Simulation summary

Within PET-OMat-S (machine-learned potential), the Ga2Ni8Sb(001) surface (C2/m) (16.4 Å thick) is found to have a surface energy of 1.94 J/m2. A two-dimensional crystal of PtSnSSe3 (Cm) (1-layer slab) was studied in r2SCAN+rVV10 (remark: doubtful: it includes the strain energy of another functional's geometry), where its energy of formation equals -0.41 eV/atom. Cu4Ti3Si2 (P-62m) was studied in vdW-DF3-opt2, where its density of states within about 0.2 eV of the Fermi level equals 0.472 states/eV per atom. Al2GaAuLa (Imm2) was studied in DFT-PBEsol, where its energy of formation equals -0.66 eV/atom. the PtMoTi3(110) surface (Cmcm) (8.5 Å thick) was studied in r2SCAN+rVV10+SOC (remark: doubtful: it includes the strain energy of another functional's geometry), where its surface energy equals 2.74 J/m2. Ga4Mg2Ca3 (C2/m) was studied in BEEF-vdW (remark: doubtful: it includes the strain energy of another functional's geometry), where its energy of formation equals -0.35 eV/atom. CuMgCa (P4/nmm) was studied in DFT-HSE06, where its calculated band gap equals 0.00 eV. Within sX-LDA, the ordered In0.5Al0.5P0.5As0.5(010) surface (Cm) (6.1 Å thick) is found to have a calculated band gap of 0.89 eV. Within DFT-HSE06, a neutral Au vacancy (VAu) (site 4 of 4) in AlAu8Pd2 (P-1) (33-atom simulation cell) is found to have a density of states within about 0.4 eV of the Fermi level of 0.283 states/eV per atom. Sn2Nb (I4/mmm) was studied in r2SCAN+SOC (remark: doubtful: it includes the strain energy of another functional's geometry), where its energy of formation equals -0.06 eV/atom. A neutral W vacancy (VW) (site 2 of 2) in CrW4NbN6 (P-6m2) (48-atom simulation cell) was studied in HSEsol (remark: not the ground state), where its net spin moment of the cell equals 11.22 μB and its largest spin moment on one atom equals 2.670 μB. A (10-10) film of Ti4Nb3Pt2 (about 8 Å thick (on the ordered crystal's own axes), with Au for the outermost Pt) was studied in DFT-r2SCAN, where its work function equals 3.95 eV. Within DFT-PBEsol, the ordered Cd0.25Zn0.75S0.75Te0.25(010) surface (Cm) (4.0 Å thick) is found to have a surface energy of 0.22 J/m2. A neutral Ca-on-Au antisite (CaAu) in AuPd3Ca2 (R-3m) (pure-element reservoirs, 24-atom supercell) was studied in LAK (remark: doubtful: it includes the strain energy of another functional's geometry), where its defect formation energy equals 1.69 eV. Nb3Ta8 (C2/m) was studied in DFT-PBEsol (remark: without LO-TO splitting), where its top optical phonon equals 186 cm-1. CaSrSb (I4/mmm) was studied in DFT-PBEsol, where its elastic constant C44 equals 22.41 GPa, its Poisson's ratio (Hill average) equals 0.201, its longitudinal speed of sound in a polycrystal equals 4.072 km/s, its transverse speed of sound in a polycrystal equals 2.491 km/s and its elastic Debye temperature equals 254.4 K. Nb replacing Hf (NbHf) in TiHfGe (P4/nmm) (1 in every 8 substituted) was studied in DFT-PBEsol, where its density of states within about 0.4 eV of the Fermi level equals 0.738 states/eV per atom. The (11-20) surface of Pb2SnSeTe2 (P3m1) (4.4 Å film) was studied in MS0, where its ionization energy equals 4.82 eV. Within DFT-PBEsol, the neutral F interstitial (F_i) in CoRuSrO6 (P312) (27-atom simulation cell) is found to have a net spin moment of the cell of 2.001 μB and a largest spin moment on one atom of 0.556 μB. A neutral Rh vacancy (VRh) in Au3RhHf2 (P4mm) (24-atom simulation cell) was studied in DFT-HSE06, where its density of states within about 0.4 eV of the Fermi level equals 0.311 states/eV per atom. A neutral Rh-on-Sb antisite (RhSb) in RhBa6Sb2 (P31m) (pure-element reservoirs, 27-atom supercell) was studied in SevenNet-0 (machine-learned potential), where its defect formation energy equals 2.80 eV. A neutral Ta-on-Sn antisite in Ta6CoSn2 (P31m) (27-atom cell, from the pure elements) was studied in DFT-HSE06 (remark: doubtful: it includes the strain energy of another functional's geometry), where its defect formation energy equals 1.33 eV. Ge replacing Al (GeAl) (next to 10 Al and 2 Ni) in Al3Ni (Pmmm) (1 in every 24 substituted) was studied in PET-OMAD-S (machine-learned potential), where its substitution energy equals 0.33 eV. the Ga5Co2La(100) surface (Immm) (7.9 Å thick) was studied in DFT-HSE06, where its calculated band gap equals 0.00 eV.